| formula | symmetry | case | theory | remark | result |
|---|---|---|---|---|---|
| HZO | Pc, monoclinic | tungsten substituting for hafnium next to magnesium substituting for hafnium, polar orthorhombic phase, Hf and Zr in alternate (001) planes, charge -2, spin 1, about C1 symmetry, nucleus: Mg with 6 O at 2.07 to 2.30 Å, part of the defect, 3.57 Å from the atom with the most spin | PBEsol on HSE06 geometries | - | net unpaired spin inside the atomic Voronoi polyhedron 0.003 electrons |
| monoclinic hafnium oxide | P21/c, monoclinic | zirconium substituting for hafnium next to tantalum substituting for hafnium, charge 0, spin 1/2, about C1 symmetry, nucleus: Hf with 7 O at 2.04 to 2.25 Å, 3.44 Å from the atom with the most spin | HSE | - | net unpaired spin inside the atomic Voronoi polyhedron 0.007 electrons; atomic d spin population ρd (PAW sphere) 0.006 electrons |
| monoclinic zirconia | - | tantalum substituting for zirconium next to silicon substituting for zirconium, charge 0, spin 1/2, about C1 symmetry, nucleus: Ta with 7 O at 1.95 to 2.27 Å, part of the defect, 3.74 Å from the atom with the most spin | HSE | this charge is never the stable one | net unpaired spin inside the atomic Voronoi polyhedron 0.010 electrons; net s-electron spin within the atom's projector augmented-wave sphere 0.001 electrons; atomic d spin population ρd (PAW sphere) 0.010 electrons |
| 4H-silicon carbide | P63mc, hexagonal | antisite silicon on the carbon sublattice next to oxygen substituting for carbon, 4H polytype, charge +1, spin 1/2, on the hexagonal site of C and the quasi-cubic site of C, about Cs symmetry, nucleus: Si with 3 C at 1.87 Å, with the most spin | HSE | this charge is never the stable one | net unpaired spin inside the atomic Voronoi polyhedron 0.477 electrons; net s-electron spin within the atom's projector augmented-wave sphere 0.045 electrons; net p-electron spin within the atom's projector augmented-wave sphere 0.194 electrons; atomic d spin population ρd (PAW sphere) 0.001 electrons |